Calculated properties

crystal  space group  case  theory  remark  result
TiRh₄Al₃  No. 123  Ti_{Al}⁰ center (site 2 of 3), 32-atom cell  OFR2  -  DOS near EF (about ±0.4 eV) 0.614 states/eV per atom
Fe₄Pt₃Ni₅  No. 38  Fe_{Pt}⁰ center (next to 6 Fe and 6 Ni), 24-atom cell  r2SCAN+rVV10  -  DOS near EF (about ±0.4 eV) 0.732 states/eV per atom; near-EF spin polarization -61.74 %; net magnetic moment of the simulation cell (spin only) 37.38 μB; largest atomic spin magnetic moment 3.281 μB
Ti₂MoAl₅  No. 123  Mo_{Ti}⁰ center (site 2 of 2), 32-atom cell  TM  -  DOS near EF (about ±0.4 eV) 0.650 states/eV per atom
Mo₂Cr  No. 164  -  TASK  -  DOS near EF (about ±0.4 eV) 0.673 states/eV per atom
A15 Cr₃Ge  -  Zn_{Cr} center, 1 in 24  OFR2  -  DOS near EF (about ±0.4 eV) 0.791 states/eV per atom
PdAg₅  No. 65  -  DFT-HSE06  -  DOS near EF (about ±0.4 eV) 0.227 states/eV per atom
TiRh₅  No. 65  Mn_{Ti} center, 1 in 6  DFT-HSE06  -  DOS near EF (about ±0.4 eV) 0.697 states/eV per atom; near-EF spin polarization 4.39 %; net magnetic moment of the simulation cell (spin only) 2.149 μB; largest atomic spin magnetic moment 4.248 μB
FePtNi₅  No. 160  -  DFT-PBEsol  -  DOS near EF (about ±0.4 eV) 1.309 states/eV per atom; near-EF spin polarization -58.36 %; largest atomic spin magnetic moment 2.599 μB
inverse perovskite La₃InN  -  V_{In}⁰ center, 40-atom cell  DFT-PBEsol  -  DOS near EF (about ±0.4 eV) 0.689 states/eV per atom
ErAuCu₄  No. 216  Hf_{Er} center, 1 in 4  DFT-PBEsol  -  DOS near EF (about ±0.4 eV) 0.993 states/eV per atom; near-EF spin polarization -54.16 %; net magnetic moment of the simulation cell (spin only) 7.761 μB; largest atomic spin magnetic moment 2.613 μB
L12 TiPd₃  No. 221  Sc_{Ti} center, 25% Sc  DFT-PBEsol  doubtful: the average over energy may be far from the value at the Fermi level itself, and can even change the other way  DOS near EF (about ±0.4 eV) 0.304 states/eV per atom
Ta₅B₂P  No. 69  -  TM  -  DOS near EF (about ±0.4 eV) 0.214 states/eV per atom
Ti₄Co₇Ge₆  No. 229  Sb_{Ge} center, 16.7% Sb  DFT-PBEsol  -  DOS near EF (about ±0.4 eV) 0.886 states/eV per atom
La₂CoPt₃Ge₄  No. 21  Pd_{Pt} center (4-fold site), 1 in 9  HISS  -  DOS near EF (about ±0.4 eV) 0.351 states/eV per atom; near-EF spin polarization -4.62 %; net magnetic moment of the simulation cell (spin only) 5.9 μB; largest atomic spin magnetic moment 1.937 μB
Pd₃In₇  No. 229  -  DFT-r2SCAN  -  DOS near EF (about ±0.4 eV) 0.217 states/eV per atom
ZrPdGe  P21/m  -  DFT-r2SCAN  -  DOS near EF (about ±0.4 eV) 0.324 states/eV per atom
η2-AlCu  -  V_{Cu}⁰ center (site 1 of 3), 30-atom cell  DFT-PBEsol  -  DOS near EF (about ±0.4 eV) 0.211 states/eV per atom
Pt₃In₇  No. 229  Cu_{In} center (4-fold site), 1 in 28  DFT-r2SCAN  -  DOS near EF (about ±0.4 eV) 0.270 states/eV per atom
HfTa₃C₄  No. 139  V_{C}⁰ center (next to 1 Hf and 5 Ta), 32-atom cell  DFT-r2SCAN  -  DOS near EF (about ±0.4 eV) 0.293 states/eV per atom
MoMnFeAl  F-43m  Cd substituting for Mn, 1 in 8  TPSS  -  DOS near EF (about ±0.4 eV) 0.471 states/eV per atom
Zr₈In₂C₃N₃  No. 164  V_{In}⁰ center, 48-atom cell  DFT-r2SCAN  -  DOS near EF (about ±0.4 eV) 0.332 states/eV per atom
Sr2Rh2Ga3  C2/m  Ni substituting for Rh, 1 in 8  DFT (LDA)  doubtful: the cells may differ in a second way, such as a distortion that only some of them made, so their differences needn't come from the stated change  DOS near EF (about ±0.4 eV) 0.451 states/eV per atom
Ti₆Pt₇Al₁₆  No. 225  -  rev-vdW-DF2  -  DOS near EF (about ±0.4 eV) 0.346 states/eV per atom
Mg4Rh3Ni  R-3m  neutral Rh vacancy (8-fold site), 32-atom cell  AM05  -  DOS near EF (about ±0.4 eV) 0.680 states/eV per atom